Task: estimate the HSE06 result for a hydrogen interstitial adjacent to an oxygen self-interstitial in monoclinic HfO₂ (P2₁/c, No. 14) (overall spin moment 1 μB when the defect charge is 0, 0 μB when it is -1) (remark: one charge is never the lowest (negative U); the host also self-traps holes; from an extrapolated curve; such barriers missed their lab check, and real ones can be far lower).
Answer: hole capture barrier Eb (classical, CCD, initial charge state q = -1) 0.01 eV

Q: What does HSE06 give for tantalum on the hafnium site adjacent to a hydrogen interstitial in ordered Hf₀.₅Zr₀.₅O₂ (Pc, No. 7) (net spin moment: 1 μB for charge +1, 0 μB for charge 0, metastable defect configuration for charge +1) (remark: one charge is never the lowest (negative U); a lower electronic state was found; one vibration describes it poorly; such barriers missed their lab check, and real ones can be far lower)?
A: The classical barrier for electron capture at charge state +1 (configuration-coordinate diagram) is 0.13 eV and the Eb (Marcus), electron capture, q = +1 is 0.00 eV.